DFT results

Calculations on a (100)-oriented CaRhBi surface (Pnma, No. 62) (slab thickness = 10.9 Å) with HSEsol (remark: doubtful: this k-mesh is coarse for a metal) yield an E_vac − EF of 4.06 eV.

Calculations on Pb2ZrSnO6 (R3, No. 146) with DFT-PBEsol yield a me* of 0.37 m_0.

Calculations on Fe-site Al (AlFe) in FeIr4 (C2/m, No. 12) (sublattice concentration 1/6) with DFT-PBEsol yield a density of electronic states g(E) within roughly 0.4 eV on either side of the Fermi level of 0.916 states/eV per atom, a near-EF spin polarization of 0.97 %, a net spin magnetization integrated over the cell of 2.703 μB and a largest atomic spin magnetic moment of 2.449 μB.

Calculations on a (001)-oriented Y6Ru5Ag surface (Immm, No. 71) (slab thickness = 21.5 Å) with hybrid DFT (HSE06) (remark: doubtful: it includes the strain energy of another functional's geometry) yield a surface energy of 1.77 J/m2.

With OFR2, we obtain for Ge-site Ti (TiGe) in cristobalite-type GeO2 (P41212, No. 92) (sublattice concentration 1/8) (remark: doubtful: it includes the strain energy of another functional's geometry) a substitution energy of -4.16 eV.

With TM, we obtain for a neutral Si vacancy defect (Va_Si) (next to 8 Mo and 2 Si) in NbVMo8Si6 (C2, No. 5) (32 atoms per supercell) a density of electronic states g(E) within roughly 0.4 eV on either side of the Fermi level of 0.669 states/eV per atom.

With DFT-PBEsol, we obtain for B substituting for C (4-fold site) in Zr2Al2Si2C5 (R-3m) (1 in 15) a density of electronic states g(E) within roughly 0.4 eV on either side of the Fermi level of 0.126 states/eV per atom.

Calculations on Ba2UCu2Se5 (C2/m, No. 12) with hybrid DFT (HSE06) yield a calculated HOMO-LUMO energy gap ΔEHL of 1.301 eV and a largest atomic spin magnetic moment of 1.965 μB.